Calculated properties

optB86b-vdW run on a bilayer of MoSSe (Se-Mo-S from the bottom) on MoSSe (S-Mo-Se from the bottom) sliding from AbA BcB to AbA CaC stacking, under a vertical pressure of 4 GPa, sites lettered from the bottom, anions in capitals (remark: not checked against measurements) finished: unit-cell parameter frozen at the single-layer value = 3.225 angstrom, change in the vacuum-to-vacuum electric potential difference, top minus bottom = 155.3 mV, half the magnitude of the change in 2D out-of-plane polarization on switching = 0.688 pC/m, C11 (2D, monolayer) = 127.1 N/m, C12 (2D, monolayer) = 28.4 N/m